Crystal  Symmetry  System  Theory  Remark  Result
YSi3  I4/mmm  temperature: 600 K  DFT-r2SCAN  metallic, and in good metals electrons carry most of the heat; by r2SCAN, their part is 19 W/(m K) at 300 K; the lattice part leaves out scattering by electrons, so may be too high  lattice thermal conductivity (a) 1.7 W/(m K); lattice thermal conductivity (b) 1.7 W/(m K); lattice thermal conductivity (c) 1.8 W/(m K)
ordered InAs0.5P0.5  I-42d  -  r²SCAN+rVV10  -  rms displacement at 298 K (In, c) 0.107 Å; rms displacement at 298 K (In, perpendicular to c) 0.107 Å; rms displacement at 298 K (As, c) 0.100 Å; rms displacement at 298 K (As, perpendicular to c) 0.100 Å; rms displacement at 298 K (P, c) 0.097 Å; rms displacement at 298 K (P, perpendicular to c) 0.099 Å
AgAuS  P21/m  -  HSE06 + spin-orbit coupling  -  undoped conductivity over relaxation time (600 K) 0.0030 ×10¹⁸ per Ω m s; undoped conductivity over relaxation time (900 K) 0.062 ×10¹⁸ per Ω m s
ordered Ba1.5Sr1.5SbN  P63/mmc  holes  HSE06 + spin-orbit coupling  -  highest power factor over relaxation time (300 K) 3.1 ×10¹⁰ W/(m K² s); highest power factor over relaxation time (600 K) 10 ×10¹⁰ W/(m K² s); highest power factor over relaxation time (900 K) 17 ×10¹⁰ W/(m K² s)
BiCd4O(BO3)3  Cm  -  DFT-r2SCAN  -  mean electronic permittivity 4.00
IrAl3  P63/mmc  -  DFT-r2SCAN  -  plasma energy 3.4 eV; root mean square Fermi speed 0.54 ×10⁶ m/s; coupling weighted logarithmic mean phonon energy 13 meV; coupling weighted root mean square phonon energy 20 meV; lambda times mean square phonon energy 250 meV²; phonon energy below which half of lambda lies 14 meV
FeOF3  P-1  -  r²SCAN+U+rVV10  without LO-TO splitting  highest zone-center phonon frequency 1611 cm-1
AgZn2GaSe4  Pm  electrons  r²SCAN + spin-orbit coupling  The undoped crystal's own electrons and holes change the coefficient by 10 μV/K or more up to 10¹⁸ per cm³ at 300 K, up to 10¹⁹ at 600 K and up to 10¹⁹ at 900 K, and the second set's often at heavier doping and lower temperature too. Those values hang on the gap, and on giving electrons and holes the same relaxation time. r2SCAN usually makes a gap too narrow. HSE06 gives these bands a gap of 0.53 eV  highest power factor over relaxation time (300 K) 1.0 ×10¹⁰ W/(m K² s); highest power factor over relaxation time (600 K) 3.6 ×10¹⁰ W/(m K² s); highest power factor over relaxation time (900 K) 8.2 ×10¹⁰ W/(m K² s)
AgAl5S8  F-43m  -  DFT-r2SCAN  -  vibrational free energy (50 K) 49 meV/atom; vibrational free energy (100 K) 47 meV/atom; vibrational free energy (200 K) 36 meV/atom; vibrational free energy (298 K) 15 meV/atom; vibrational free energy (600 K) -87 meV/atom; vibrational free energy (1000 K) -280 meV/atom
BaGeSi3O9  P-6c2  -  DFT-r2SCAN  -  strongest Raman line 569 cm-1; strongest Raman line percent of area 29; strongest Raman line efficiency 24 ×10⁻⁹ per cm per sr; total Raman efficiency 84 ×10⁻⁹ per cm per sr; mean electronic permittivity 2.79
melilite-type K2CoV2O7  -  -  r²SCAN+U  -  rms displacement at 298 K (K, c) 0.134 Å; rms displacement at 298 K (K, perpendicular to c) 0.158 Å; rms displacement at 298 K (Co, c) 0.129 Å; rms displacement at 298 K (Co, perpendicular to c) 0.097 Å; rms displacement at 298 K (V, c) 0.105 Å; rms displacement at 298 K (V, perpendicular to c) 0.096 Å
Ge2TeS2  Cc  -  r²SCAN+rVV10  -  mean on site force constant (Ge) 166 N/m; mean on site force constant (Te) 93 N/m; mean on site force constant (S) 126 N/m
Ca2V2O7  P-1  -  DFT-r2SCAN  without LO-TO splitting  highest zone-center phonon frequency 945 cm-1
BaSnTeO6  P-31c  electrons  r²SCAN + spin-orbit coupling  -  highest power factor over relaxation time (300 K) 2.7 ×10¹⁰ W/(m K² s); highest power factor over relaxation time (600 K) 8.1 ×10¹⁰ W/(m K² s); highest power factor over relaxation time (900 K) 14 ×10¹⁰ W/(m K² s)
Sr4MgRe2O12  R-3m  holes  r²SCAN + spin-orbit coupling  -  Seebeck coefficient at 900 K (doping 1e+18 per cm³) 851 μV/K; Seebeck coefficient at 900 K (doping 1e+19 per cm³) 653 μV/K; Seebeck coefficient at 900 K (doping 1e+20 per cm³) 454 μV/K; Seebeck coefficient at 900 K (doping 1e+21 per cm³) 255 μV/K
ZnInGaO4  R3m  -  DFT-r2SCAN  -  mean phonon frequency (Zn) 187 cm-1; mean phonon frequency (In) 173 cm-1; mean phonon frequency (Ga) 246 cm-1; mean phonon frequency (O) 453 cm-1